crystal; system; method; remark; Si 2p CLS vs. the average BE inside defect-free Si [eV]
SiO2 on Si(001) (model 2); "Si atom (bonded to 4 O at 1.58 to 1.80 Å; 0.0 Å from the defect's centre; 1.5 Å into the amorphous SiO2 from the interface) at a Si dangling bond (backed by three O) (charge +1; 1.5 Å into the amorphous SiO2 from the interface) in a stack"; HSE06 ΔSCF; "atoms' shifts narrowly missed their lab check; one small model of the interface; the frozen core made Si's shifts 12% too large in test molecules; includes this model's interface dipole"; 4.88